[PBE] Sb₃AsP₃I₃, two-dimensional (2D) nanosheet: energy of mixing from As4P3I3 and Sb4P3I3 as such sheets = -6.656 meV/atom